Simulation summary

The etch step *W + *O → WO(g) (the W is an adatom, and takes O from the terrace) on W(110) with 0.9×10¹⁴ cm⁻² O adsorbed on the terrace (1.13 nm² cell) was studied in r²SCAN+rVV10, where its r(W-O) at the TS, bond formed equals 2.00 angstrom, its r‡(W-O), shorter of two cleaved bonds equals 2.13 angstrom, its W-O interatomic distance at the saddle point, longer of two bonds the reaction breaks equals 4.01 angstrom and its lower bound on the barrier's imaginary frequency along the reaction coordinate at the transition state equals 75 cm-1.